Ti3Ta3C4Si2 (P-3m1), neutral C interstitial, 48-atom cell, from the pure elements; PBEsol; formation energy E_f: 0.58 eV
In3Ti5 (P63/mcm), neutral vacant Ti site (8-fold site), supercell of 32 atoms, under indium-rich conditions; HSE06 (remark: doubtful: it includes the strain energy of another functional's geometry); formation energy E_f: 1.58 eV
Pd7Al (Fm-3m), neutral Pd vacancy (next to 2 Al and 10 Pd), 32-atom cell, Al-rich; MACE-MPA-0 (machine-learned potential); formation energy E_f: 0.90 eV
TiPtNiZn (I-4m2), neutral Zn vacancy, 32-atom cell, from the pure elements; r²SCAN+SOC; formation energy E_f: 1.39 eV
Pt13Fe3 (Amm2), neutral vacant Fe site (next to 3 Fe and 9 Pt), supercell of 32 atoms, under iron-rich conditions; PBEsol; formation energy E_f: 1.65 eV
Ti4C3O (Cmmm), neutral vacant Ti site (next to 4 C and 2 O), 32-atom supercell, referenced to the pure elements; r²SCAN+D3(BJ)-ATM; formation energy E_f: 5.17 eV
In2PAs (P3m1), neutral P vacancy (site 3 of 4), 48-atom cell, from the pure elements; r2SCAN; formation energy E_f: 2.91 eV
Ni4Pd3IrSi8 (Cm), neutral H interstitial defect, 32-atom supercell, referenced to the pure elements; HSE06 (remark: doubtful: it includes the strain energy of another functional's geometry); formation energy E_f: 0.87 eV